Simulation summary

We ran r2SCAN meta-GGA on Pt5 S4 (P2$_1$/c) and found that its bulk modulus B is 164 GPa.
When Al2 Co1 Ir1 (P4/mmm) is calculated with r2SCAN meta-GGA, the average interband ε₂ between 800 and 2500 nm is 24.
When Dy1 K3 Pm2 Te6 (C2/m) is calculated with r2SCAN+rVV10, the m$_e$* is 0.48 m_0.
We ran r2SCAN meta-GGA on Cr2 V2 W3 (R$\bar{3}$m) and found that its average partial charge on vanadium by Bader partitioning is 0.80 e, its average partial charge on tungsten by Bader partitioning is -0.59 e and its average partial charge on chromium by Bader partitioning is 0.09 e.
When In1 Na1 O2 (R$\bar{3}$m) is calculated with r2SCAN meta-GGA, the elastic constant C$_{11}$ is 239 GPa, the elastic constant C$_{12}$ is 80.0 GPa, the elastic constant C$_{13}$ is 46.6 GPa, the elastic constant C$_{33}$ is 154 GPa, the elastic constant C$_{44}$ is 48.2 GPa and the elastic constant C$_{14}$ is -2.9 GPa.
When N3 Ta1 Y1 Zr1 (P2$_1$/m) is calculated with HSE06 hybrid DFT, the theoretical bandgap energy is 0.0 eV.
When As2 Co1 (P2$_1$/c) is calculated with r2SCAN meta-GGA, the mean atoms-in-molecules (AIM) basin volume for Co is 11.0 Å³ and the mean atoms-in-molecules (AIM) basin volume for As is 17.5 Å³.
We ran r2SCAN meta-GGA on K2Th(BO3)2 (R-3m) and found that its boron 2p occupation number per atom is 1.0, its VBM-referenced center of mass of the occupied B 2p partial DOS is -4.17 eV, its oxygen 2p occupation number per atom is 4.9 and its VBM-referenced center of mass of the occupied O 2p partial DOS is -2.55 eV.
When In2 Pd1 Zr6 (P$\bar{6}$2m) is calculated with r2SCAN meta-GGA, the Fermi-level DOS projected onto Zr 4d orbitals (per eV per Zr atom) is 1.02, the Fermi-level DOS projected onto Pd 4d orbitals (per eV per Pd atom) is 0.14, the Fermi-level DOS projected onto In 5s orbitals (per eV per In atom) is 0.020 and the Fermi-level DOS projected onto In 5p orbitals (per eV per In atom) is 0.30.
We ran r2SCAN meta-GGA on Ni9AlSi2 (P4/mmm) and found that its mean atoms-in-molecules (AIM) basin volume for Ni is 11.2 Å³, its mean atoms-in-molecules (AIM) basin volume for Al is 4.9 Å³ and its mean atoms-in-molecules (AIM) basin volume for Si is 10.7 Å³.
We ran r2SCAN+U on Co1 Fe1 Ni1 O4 (Imma) and found that its bulk modulus divided by modulus of rigidity is 2.51, its longitudinal sound velocity is 7.32 km s⁻¹, its S-wave velocity V$_S$ is 3.74 km s⁻¹, its average elastic wave velocity v$_m$ is 4.19 km s⁻¹, its Debye temperature T$_D$ is 582 K and its κ$_{min}$ is 1.8 W m⁻¹ K⁻¹.
When Ba1 Cl6 Rb2 Sr1 (P2$_1$/c) is calculated with r2SCAN+rVV10, the heat of formation is -2.7 eV atom⁻¹.
We ran r2SCAN meta-GGA on Ge1 Nb1 Zr1 (I4/mmm) and found that its average partial charge on zirconium by Bader partitioning is 1.37 e, its average partial charge on niobium by Bader partitioning is 0.36 e and its average partial charge on germanium by Bader partitioning is -1.73 e.
When Fe1 Ge2 Hf2 (C2/m) is calculated with r2SCAN meta-GGA, the average partial charge on hafnium by Bader partitioning is 1.42 e, the average partial charge on iron by Bader partitioning is -0.30 e and the average partial charge on germanium by Bader partitioning is -1.27 e.
We ran r2SCAN meta-GGA on the 193Ir Mössbauer spectrum of Mg2IrGa3 (R-3m) and found that its δ(Ir) relative to metallic Ir is -0.89 mm/s.
We ran r2SCAN+rVV10 shifted to the HSE06 gap on Cl6 Na1 Np1 Pb1 (P$\bar{3}$1c) and found that its optical absorption edge at 1 μm⁻¹ (direct transitions only) is 4.78 eV, its theoretical excess of the optical onset over the energy gap is 1.06 eV, its optical absorption edge at 10 μm⁻¹ (direct transitions only) is 5.11 eV, its absorption coefficient at 589 nm from direct transitions is 0.00 per μm and its ideal solar cell efficiency for a 0.5 μm thick absorber with direct absorption only is 0.0 %.
When Ba3InBi3 (Cmce) is calculated with r2SCAN+rVV10, the electron m* (∥ c) is 0.37 m_0, the electron effective mass along b is 0.48 m_0 and the electron effective mass along [100] is 0.52 m_0.
When Al2 As6 Ba5 (Pbam) is calculated with HSE06 hybrid DFT, the theoretical minimum direct band gap is 0.66 eV and the theoretical E$_g$^SOC is 0.64 eV.
When Ge1 Ni6 Rh1 (C2/m) is calculated with r2SCAN meta-GGA, the zz component of the Rh electric-field-gradient tensor in its principal axis system is 2.24 ×10²¹ V/m², the η of the EFG at Rh is 0.49, the zz component of the Ge electric-field-gradient tensor in its principal axis system is 0.76 ×10²¹ V/m², the η of the EFG at Ge is 0.34, the absolute value of eQV_zz/h at the germanium nucleus is 3.61 MHz and the highest nuclear quadrupole resonance frequency of germanium is 0.597 MHz.
When Cr1 Hg1 O6 Te1 (C2/c) is calculated with r2SCAN meta-GGA, the ΔE to next VB (same spin) is 0.00 eV.
When Al2 Hf6 Pt1 (P$\bar{6}$2m) is calculated with r2SCAN meta-GGA, the ε″ (interband, 0.5 eV) is 50, the ε″ (interband, 0.75 eV) is 29, the ε″ (interband, 1 eV) is 21, the ε″ (interband, 1.25 eV) is 18, the ε″ (interband, 1.5 eV) is 19 and the ε″ (interband, 2 eV) is 19.
We ran r2SCAN meta-GGA on Co1 Ni2 (C2/c) and found that its elastic constant C$_{46}$ is -46.1 GPa.
We ran r2SCAN meta-GGA on B2 Rh5 Ti2 Zn1 (P4/mbm) and found that its V/N is 12 Å³ per atom.
When Ga1 Mn2 Ti1 (Fm$\bar{3}$m) is calculated with r2SCAN meta-GGA, the ε″ (interband, 3 eV) is 12 and the ε″ (interband, 5 eV) is 10.
When Au3 Ge4 La2 Zn1 (P$\bar{4}$m2) is calculated with r2SCAN meta-GGA, the ε″ (interband, 3 eV) is 15 and the ε″ (interband, 5 eV) is 6.6.
We ran r2SCAN meta-GGA on Sc4Pd2Ag (R-3m) and found that its theoretical bandgap energy is 0.0 eV.
When Pd3 Y1 Zn9 (C2/m) is calculated with r2SCAN meta-GGA, the volume-normalized absorption cross section of a small nanosphere in water (400–700 nm) is 24 μm²/μm³ and the volume-normalized absorption cross section of a small nanosphere in water (700–1350 nm) is 2.9 μm²/μm³.
When Cu1 Mg2 Se3 (P6$_3$/mcm) is calculated with r2SCAN meta-GGA, the copper 3d occupation number per atom is 9.6, the mean energy of the filled copper 3d states measured from the Fermi level is -1.90 eV, the selenium 4p occupation number per atom is 5.2 and the mean energy of the filled selenium 4p states measured from the Fermi level is -2.42 eV.
We ran r2SCAN+rVV10 on Br2 P1 S4 Tl5 (Amm2) and found that its heat of formation is -0.6 eV atom⁻¹.
We ran r2SCAN meta-GGA on the 155Gd Mössbauer spectrum of Ac1 Gd3 O16 V4 (C222) and found that its average Mössbauer isomer shift (IS) referenced to a source in a matrix of SmPd$_3$ is 0.62 mm/s.
When Cu2 Mg2 Si1 (C2/c) is calculated with r2SCAN meta-GGA, the unscreened Drude plasma energy is 4.77 eV, the lowest bare plasma energy over all polarisations is 4.50 eV, the position of the lowest plasmon resonance is 14.31 eV, the plasmonic quality factor −ε$_1$/ε$_2$ at 633 nm is 0.19, the solar energy absorption of an opaque layer is 34 % and the visible light transmission (VLT) through a 10 nm film is 17 %.
We ran HSE06 hybrid DFT on Bi1 In1 S2 (R3m) and found that its theoretical minimum direct band gap is 0.97 eV, its theoretical E$_g$^SOC is 0.31 eV and its theoretical minimum vertical band gap in the presence of SOC is 0.31 eV.